Simulation summary

LAK on r2SCAN geometries gives an H atom (neighbours Ga at 1.72 Å (which has 5 O), Zn at 2.18 Å (4 O), In at 2.18 Å (5 O); nearest O at 2.41 and 2.42 Å) at interstitial H (charge -1; as H on metal; nearest metals Ga at 1.7 Å, Zn at 2.2 Å, In at 2.2 Å, Zn at 2.8 Å and In at 3.1 Å) in amorphous mixed oxide of indium, gallium and zinc in the atomic proportions 1:1:2 (remark: such values missed their lab check, which had only other elements; a learned potential made the glass; usually not the lowest form at this charge) an electric quadrupole coupling constant C_Q of the ²H nucleus of 0.033 MHz and an electric field gradient asymmetry parameter of 0.76. LAK on r2SCAN geometries predicts that an H atom (of a hydroxyl; nearest O at 0.971 and 2.17 Å; its O has Zn at 2.05 Å (which has 4 O), Zn at 2.12 Å (4 O), In at 2.25 Å (6 O)) at interstitial H (charge +1; as a hydroxyl; nearest metals Zn at 2.4 Å, Zn at 2.5 Å, In at 2.7 Å, In at 2.7 Å and Zn at 3.0 Å) in amorphous In-Zn oxide (In:Zn = 1:2) (remark: such values missed their lab check, which had only other elements; a learned potential made the glass) has an electric quadrupole coupling constant C_Q of the ²H nucleus of 0.286 MHz and an electric field gradient asymmetry parameter of 0.04. LAK on r2SCAN geometries gives an H atom (of a hydroxyl; nearest O at 0.972 and 2.20 Å; its O has Ga at 1.87 Å (which has 4 O), Ga at 2.19 Å (5 O)) at interstitial H (charge +1; as a hydroxyl; nearest metals Ga at 2.3 Å, Ga at 2.8 Å, Ga at 2.9 Å, Zn at 2.9 Å and Ga at 3.1 Å) in amorphous Ga-Zn mixed oxide with a molar Ga-to-Zn ratio of 5:1 (remark: such values missed their lab check, which had only other elements; a learned potential made the glass) an electric quadrupole coupling constant C_Q of the ²H nucleus of 0.280 MHz and an electric field gradient asymmetry parameter of 0.06.